Simulation summary

r2SCAN gives CaYB12 (P4/mmm) a formation energy of -0.5 eV per atom.
r2SCAN+rVV10 predicts that VTe2 (C2/m) has a shear modulus of 20.5 GPa, a Young's modulus of 52.0 GPa, a Poisson ratio of 0.27, a density of 6.56 g/cm³, a hydrostatic bulk modulus of 34.7 GPa and a universal anisotropy index of 1.5.
r2SCAN predicts that YCl3 (P-31c) has a r2SCAN gap without the coupling of 5.17 eV.
r2SCAN predicts that Li2UNp2S6 (C2/m) has a site moments (U) of 2.06 μB and a site moments (Np) of 3.55 μB.
r2SCAN with spin–orbit coupling gives SrMg3TiN4 (I41/a) a valence spin splitting of 0.00 meV, a valence spin splitting coefficient α of 0.00 eV Å, a conduction spin splitting of 0.00 meV and a conduction spin splitting coefficient α of 0.00 eV Å.
r2SCAN predicts that Eu2GeO4(CO3) (P-1) has an electron mass (at 15° from c) of 24 m_e and an electron mass (at 23° from [1−11]) of 39 m_e.
r2SCAN gives Pd5Pt2Cu (Immm) an absorption of a small sphere in water (400 to 700 nm) of 14 μm²/μm³ and an absorption of a small sphere in water (700 to 1350 nm) of 2.3 μm²/μm³.
r2SCAN gives Ba4AmRu3O12 (C2/m) a net magnetic moment of 0.0 μB per atom.
r2SCAN+U predicts that KGaUBr6 (P-31c) has a quadrupole coupling size (Ga) of 2.06 MHz, a highest NQR line (Ga) of 1.03 MHz, a field gradient Vzz (Br) of -8.72 ×10²¹ V/m², a field gradient's asymmetry (Br) of 0.84, a quadrupole coupling size (Br) of 65.1 MHz and a highest NQR line (Br) of 36.2 MHz.
r2SCAN+rVV10 gives Tl2Bi8S13 (C2/m) a field gradient Vzz (Tl) of -6.48 ×10²¹ V/m² and a field gradient's asymmetry (Tl) of 0.72.
r2SCAN predicts that ordered Ba0.5Ca0.5Au2Sn (R-3m) has an interband ε2 (0.5 eV) of 116, an interband ε2 (0.75 eV) of 78, an interband ε2 (1 eV) of 48, an interband ε2 (1.25 eV) of 31, an interband ε2 (1.5 eV) of 21 and an interband ε2 (2 eV) of 13.
r2SCAN+rVV10 predicts that PaHIBr (R3m) has a sizes of spin moments (with spin-orbit coupling, Pa) of 1.10 μB and a net spin moment (with spin-orbit coupling) of 1.94 μB per formula unit.
r2SCAN+rVV10 gives C12H10Br2Se2 (P21) an energy above hull of 154 meV/atom, a cohesive energy of 4.76 eV/atom and a density of 2.40 g/cm³.
r2SCAN+rVV10 gives Tl3YSb2Te6 (C2/m) a mean Bader basin volume (Tl) of 31.8 Å³, a mean Bader basin volume (Y) of 16.8 Å³, a mean Bader basin volume (Sb) of 25.3 Å³ and a mean Bader basin volume (Te) of 40.3 Å³.
r2SCAN+rVV10 predicts that La4RhPtBr2 (P2/m) has a field gradient Vzz (Rh) of -6.31 ×10²¹ V/m² and a field gradient's asymmetry (Rh) of 0.84.
r2SCAN gives YOsB4 (Pbam) a reflectance (450 nm) of 42 %, a reflectance (550 nm) of 39 %, a reflectance (633 nm) of 38 % and a reflectance (650 nm) of 38 %.